Q: What does r²SCAN + SOC give for Ca2InN (#63) (remark: The undoped crystal's own electrons and holes change the coefficient by 10 μV/K or more up to 10²¹ per cm³ at 300 K, up to 10²¹ at 600 K and up to 10²¹ at 900 K, and the second set's often at heavier doping and lower temperature too. Those values hang on the overlap, and on giving electrons and holes the same relaxation time. r2SCAN can close a real gap. HSE06 gives these bands no gap)?
A: The undoped Seebeck coefficient (a, 300 K) is 11 μV/K, the undoped Seebeck coefficient (a, 600 K) is 13 μV/K, the undoped Seebeck coefficient (a, 900 K) is 9 μV/K, the undoped Seebeck coefficient (b, 300 K) is 41 μV/K, the undoped Seebeck coefficient (b, 600 K) is 84 μV/K and the undoped Seebeck coefficient (b, 900 K) is 114 μV/K.

Q: What does r²SCAN+rVV10 and r²SCAN give for zinc-blende CdSe (F-43m) (remark: signs depend on the cell's orientation)?
A: The piezoelectric strain coefficient (d14) is 9.9 pC/N.

Q: What does r²SCAN + SOC give for holes in Cu2ZnSnTe2Se2 (Fmm2) (remark: The undoped crystal's own electrons and holes change the coefficient by 10 μV/K or more up to 10²⁰ per cm³ at 300 K, up to 10²⁰ at 600 K and up to 10²¹ at 900 K, and the second set's often at heavier doping and lower temperature too. Those values hang on the overlap, and on giving electrons and holes the same relaxation time. r2SCAN can close a real gap. HSE06 gives these bands a gap of 0.19 eV)?
A: The Seebeck coefficient at 300 K (doping 1e+18 per cm³) is 16 μV/K, the Seebeck coefficient at 300 K (doping 1e+19 per cm³) is 19 μV/K, the Seebeck coefficient at 300 K (doping 1e+20 per cm³) is 34 μV/K and the Seebeck coefficient at 300 K (doping 1e+21 per cm³) is 51 μV/K.

Q: What does r²SCAN + SOC give for low-temperature monoclinic BaBiO3 (P21/c) (remark: The undoped crystal's own electrons and holes change the coefficient by 10 μV/K or more up to 10¹⁸ per cm³ at 300 K, up to 10²⁰ at 600 K and up to 10²⁰ at 900 K, and the second set's often at heavier doping and lower temperature too. Those values, of which some even have their sign reversed, hang on the gap, and on giving electrons and holes the same relaxation time. r2SCAN usually makes a gap too narrow. HSE06 gives these bands a gap of 0.60 eV)?
A: The undoped Seebeck coefficient (best conducting, 300 K) is -120 μV/K, the undoped Seebeck coefficient (best conducting, 600 K) is -69 μV/K, the undoped Seebeck coefficient (best conducting, 900 K) is -62 μV/K, the undoped Seebeck coefficient (second, 300 K) is 59 μV/K, the undoped Seebeck coefficient (second, 600 K) is 26 μV/K and the undoped Seebeck coefficient (second, 900 K) is -5 μV/K.

Q: What does r²SCAN and HSE06 give for NdMnPO (P4/nmm)?
A: The highest polar longitudinal frequency is 556 cm-1.

Q: What does DFT (r2SCAN) give for LiYP4O12 (C2/c)?
A: The strongest Raman line is 696 cm-1, the strongest Raman line percent of area is 23, the strongest Raman line efficiency is 44 ×10⁻⁹ per cm per sr, the total Raman efficiency is 190 ×10⁻⁹ per cm per sr and the mean electronic permittivity is 2.60.

Task: estimate the HSE06 + SOC result for LaMg3As3 (#194).
Answer: undoped Seebeck coefficient (a, 600 K) -674 μV/K and undoped Seebeck coefficient (a, 900 K) -480 μV/K

Q: What does r²SCAN+rVV10 give for CdInSbSe (R3m)?
A: The mean phonon frequency (Cd) is 90 cm-1, the mean phonon frequency (In) is 122 cm-1, the mean phonon frequency (Sb) is 125 cm-1 and the mean phonon frequency (Se) is 135 cm-1.

Q: What does r²SCAN and r²SCAN+rVV10 give for Nb3SBr7 (#156)?
A: The static dielectric constant is 8.0.

Q: What does DFT (r2SCAN) give for Ba5O(PO4)3 (#176)?
A: The mean on site force constant (Ba) is 105 N/m, the mean on site force constant (P) is 980 N/m and the mean on site force constant (O) is 280 N/m.

Q: What does r²SCAN+rVV10 give for La2GeI2 (#166) (300 K)?
A: The cubic forces at classical thermal displacements percent of harmonic is 21, the four phonon percent of heat carrying phonons scattering is 11 and the tunnelling percent of conductivity is 2.

Task: estimate the DFT (r2SCAN) result for YRh2Ge2 (#139).
Answer: root mean square Fermi speed 0.45 ×10⁶ m/s, coupling weighted logarithmic mean phonon energy 17 meV, coupling weighted root mean square phonon energy 20 meV, lambda times mean square phonon energy 170 meV², phonon energy below which half of lambda lies 16 meV and highest phonon energy 35 meV

Q: What does HSE06 + SOC give for valence-band holes in rhombohedral BaCeO3 (#167)?
A: The Seebeck coefficient at 600 K (doping 1e+18 per cm³) is 692 μV/K, the Seebeck coefficient at 600 K (doping 1e+19 per cm³) is 495 μV/K, the Seebeck coefficient at 600 K (doping 1e+20 per cm³) is 308 μV/K and the Seebeck coefficient at 600 K (doping 1e+21 per cm³) is 164 μV/K.

Q: What does r²SCAN+U and HSE06 give for Cs4Fe2O5 (#15)?
A: The strongest infrared line is 628 cm-1, the strongest infrared line's intensity is 1245 km/mol, the total infrared intensity is 5097 km/mol and the highest polar longitudinal frequency is 735 cm-1.

Q: What does DFT (r2SCAN) give for Sr3Lu4O9 (#146) (remark: signs depend on the cell's orientation)?
A: The piezoelectric strain coefficient (d11) is -1.7 pC/N, the piezoelectric strain coefficient (d14) is 0.7 pC/N, the piezoelectric strain coefficient (d15) is 0.3 pC/N, the piezoelectric strain coefficient (d22) is 0.3 pC/N, the piezoelectric strain coefficient (d31) is 0.6 pC/N and the piezoelectric strain coefficient (d33) is -3.5 pC/N.

Q: What does DFT (r2SCAN) give for Y3Mg3PdGe2 (P-62m)?
A: The superconducting temperature at other mu star (0.10) is 0.00 K and the superconducting temperature at other mu star (0.16) is 0.00 K.

Q: What does DFT (r2SCAN) give for Bi2B8O15 (P21)?
A: The vibrational free energy (50 K) is 117 meV/atom, the vibrational free energy (100 K) is 115 meV/atom, the vibrational free energy (200 K) is 107 meV/atom, the vibrational free energy (298 K) is 94 meV/atom, the vibrational free energy (600 K) is 29 meV/atom and the vibrational free energy (1000 K) is -106 meV/atom.

Task: estimate the HSE06 + SOC result for valence-band holes in chalcopyrite BeSnP2.
Answer: Seebeck coefficient at 900 K (doping 1e+18 per cm³) 650 μV/K, Seebeck coefficient at 900 K (doping 1e+19 per cm³) 453 μV/K, Seebeck coefficient at 900 K (doping 1e+20 per cm³) 264 μV/K and Seebeck coefficient at 900 K (doping 1e+21 per cm³) 109 μV/K

Q: What does hybrid DFT (HSE06) give for HgZnS2 (#33)?
A: The electronic permittivity is 6.20, the refractive index is 2.49, the birefringence is 0.051, the reflectance below the gap is 0.182 and the electronic polarisability is 13.6 Å³ per formula unit.

Task: estimate the DFT (r2SCAN) result for BaPdO2 (#63) (300 K).
Answer: lattice thermal conductivity within one 100 nm grain (a) 2.7 W/(m K), lattice thermal conductivity within one 100 nm grain (b) 3.2 W/(m K) and lattice thermal conductivity within one 100 nm grain (c) 8.7 W/(m K)

Task: estimate the DFT (r2SCAN) result for Ca5As3F (#140).
Answer: electron Frohlich coupling 1.78, electron polaron binding 46 meV, electron polaron mass 0.98 m_e, hole Frohlich coupling 1.43, hole polaron binding 37 meV and hole polaron mass 0.62 m_e

Q: What does DFT (r2SCAN) give for K3Cu2O4 (#63)?
A: The vibrational free energy (50 K) is 50 meV/atom, the vibrational free energy (100 K) is 48 meV/atom, the vibrational free energy (200 K) is 34 meV/atom, the vibrational free energy (298 K) is 11 meV/atom, the vibrational free energy (600 K) is -97 meV/atom and the vibrational free energy (1000 K) is -299 meV/atom.

Task: estimate the DFT (r2SCAN) result for Ca2TiO4 (#62) (300 K).
Answer: lattice thermal conductivity within one 100 nm grain (a) 2.9 W/(m K), lattice thermal conductivity within one 100 nm grain (b) 5.2 W/(m K) and lattice thermal conductivity within one 100 nm grain (c) 5.0 W/(m K)

Q: What does r²SCAN+rVV10 and r²SCAN give for AgCd2AlSe4 (I-42m) (remark: signs depend on the cell's orientation)?
A: The piezoelectric strain coefficient (d14) is -13.0 pC/N and the piezoelectric strain coefficient (d36) is -7.5 pC/N.

Task: estimate the DFT (r2SCAN) result for BiPO4 (#11).
Answer: percent change of axes for 1 percent of volume (a) 0.45, percent change of axes for 1 percent of volume (b) 0.16 and percent change of axes for 1 percent of volume (c) 0.43

Q: What does DFT (r2SCAN) give for CuSiAsS (#160)?
A: The electron Frohlich coupling is 0.112, the electron polaron binding is 4.9 meV, the electron polaron mass is 0.27 m_e, the hole Frohlich coupling is 0.149, the hole polaron binding is 6.6 meV and the hole polaron mass is 0.61 m_e.

Q: What does DFT (r2SCAN) give for MgTe2O5 (#60)?
A: The strongest Raman line is 136 cm-1, the strongest Raman line percent of area is 15, the strongest Raman line efficiency is 570 ×10⁻⁹ per cm per sr, the total Raman efficiency is 3900 ×10⁻⁹ per cm per sr and the mean electronic permittivity is 4.15.

Task: estimate the DFT (r2SCAN) result for Nb2Se (C2/m).
Answer: mean phonon frequency (Nb) 172 cm-1 and mean phonon frequency (Se) 172 cm-1

Q: What does HSE06 + SOC give for IrBiAs (P21/c)?
A: The undoped conductivity over relaxation time (300 K) is 0.0031 ×10¹⁸ per Ω m s, the undoped conductivity over relaxation time (600 K) is 0.24 ×10¹⁸ per Ω m s and the undoped conductivity over relaxation time (900 K) is 1.3 ×10¹⁸ per Ω m s.

Task: estimate the DFT (r2SCAN) result for Y2Ir2O7 (#227).
Answer: zero point swelling 0.64 % of volume, volume at 300 K 12.05 Å³/atom, density at 300 K 8.45 g/cm³, static bulk modulus 216 GPa, bulk modulus at 0 K 211 GPa and bulk modulus at 300 K 208 GPa

Q: What does DFT (r2SCAN) give for GaAlO3 (#33)?
A: The rms displacement at 298 K (Ga, a) is 0.061 Å, the rms displacement at 298 K (Ga, b) is 0.065 Å, the rms displacement at 298 K (Ga, c) is 0.063 Å, the rms displacement at 298 K (Al, a) is 0.059 Å, the rms displacement at 298 K (Al, b) is 0.060 Å and the rms displacement at 298 K (Al, c) is 0.062 Å.

Q: What does DFT (r2SCAN) give for BaAl2GeS6 (#1)?
A: The highest polar longitudinal frequency is 505 cm-1.